DFT results

We ran r²SCAN on Ag6ScSi2 [P4/mmm, No. 123] and found that its electronic density of states at the Fermi level N(EF) is 0.34 per eV per atom.